crystal; symmetry; theory; result
TlTaS3; Pnma; r2SCAN; "elastic constant (C11) 39.2 GPa; elastic constant (C12) 19.1 GPa; elastic constant (C13) 28.3 GPa; elastic constant (C22) 121 GPa; elastic constant (C23) 15.7 GPa; elastic constant (C33) 41.1 GPa"
tetragonal Li2NpPuN4; I-4m2, No. 119; r2SCAN; volume 13.0 Å³ per atom
cubic KAg3F4; Pm-3n, No. 223; r2SCAN + spin-orbit coupling; "valence spin splitting 0.00 meV; valence spin splitting coefficient α 0.00 eV Å; conduction spin splitting 0.00 meV; conduction spin splitting coefficient α 0.00 eV Å"
hexagonal Ta4InC2As; P-6m2, No. 187; r2SCAN; "permittivity at 633 nm (ε1) 5.8; permittivity at 633 nm (ε2) 18"
triclinic SrMo2(PO4)3; P-1, No. 2; HSE06; theoretical band gap 1.50 eV
Sc2RuAl; Fm-3m; r2SCAN; "nearest neighbours (Sc–Al) 2.84 Å; nearest neighbours (Sc–Ru) 2.84 Å"
tetragonal Ru5Pt4; I4/mmm, No. 139; r2SCAN; "interband ε2 (0.5 eV) 302; interband ε2 (0.75 eV) 145; interband ε2 (1 eV) 108; interband ε2 (1.25 eV) 78; interband ε2 (1.5 eV) 60; interband ε2 (2 eV) 36"
trigonal Rb2CeCl6; P-3m1, No. 164; HSE06; theoretical band gap 3.13 eV
monoclinic Ag2ZnFeO4; P2/m, No. 10; HSE06; theoretical band gap 0.00 eV
monoclinic ZnBe2Se3; Cc, No. 9; r2SCAN; bulk modulus 74 GPa
tetragonal V2WFe; P4/mmm, No. 123; r2SCAN; "colour CIELAB (L*) 82; colour CIELAB (a*) 0.00; colour CIELAB (b*) 2; colour CIELAB (C*) 2"
rhombohedral Sc3MoO6; R-3, No. 148; HSE06; theoretical band gap 3.12 eV